Simulation summary

formula, space group, system, method, result
orthorhombic Rh₂TaB₄, "Immm, orthorhombic", -, DFT-HSE06, lowest optical phonon at the zone centre (negative if imaginary) 110.4 cm⁻¹
karelianite (V₂O₃), -, uniaxial [0001] strain of +0.8%, DFT-r2SCAN, lowest optical phonon at the zone centre (negative if imaginary) 172.7 cm⁻¹
AgHS, Aem2, -, DFT (LDA), lowest optical phonon at the zone centre (negative if imaginary) 50.61 cm⁻¹
rhombohedral CsBa₂NaCl₆, "R3, rhombohedral", -, DFT-r2SCAN, lowest optical phonon at the zone centre (negative if imaginary) 42.13 cm⁻¹; mean electronic relative permittivity 2.418; long-wavelength refractive index (mean over directions) 1.555; birefringence (extraordinary less ordinary index) -0.010